Within PBEsol on HSE06 geometries, an interstitial vanadium atom in c-Si (charge +2, spin 3/2, about Td symmetry, nucleus: Si with 4 Si at 2.35 to 2.36 Å, 4.53 Å from the atom with the most spin, mean of 12 alike) is found to have a net spin on the atom (in its Voronoi cell) of 0.004 electrons.

V(O) in ferroelectric orthorhombic HfO2 (charge -1, spin 1/2, on the O site with 4 Hf at a mean 2.18 Å, about C1 symmetry, nucleus: Hf with 6 O at 2.05 to 2.23 Å, 3.22 Å from the atom with the most spin) was studied in DD-PBE0 on HSE06 geometries (remark: the electron may be partly the host's own), where its net spin on the atom (in its Voronoi cell) equals 0.124 electrons.

The (Cl(C)–V(Si)) defect complex in 4H-SiC (4H polytype, charge +1, spin 1, on the hexagonal site of Si and the quasi-cubic site of C, about Cs symmetry, nucleus: Si with 4 C at 1.83 to 1.91 Å, 1.83 Å from the atom with the most spin, mean of 4 alike) was studied in r2SCAN on HSE06 geometries, where its net spin on the atom (in its Voronoi cell) equals 0.007 electrons.

Li(i) in α-quartz SiO2 (P3221, no. 154) (charge 0, spin 1/2, about C1 symmetry, nucleus: Si with 4 O at 1.65 to 1.76 Å, with the most spin) was studied in HSE06 hybrid DFT (remark: this charge is never the stable one; its structure isn't quite that of the measured centre), where its net spin on the atom (in its Voronoi cell) equals 0.517 electrons, its net s spin on the atom (in its PAW sphere) equals 0.108 electrons, its net p spin on the atom (in its PAW sphere) equals 0.105 electrons and its net d spin on the atom (in its PAW sphere) equals 0.028 electrons.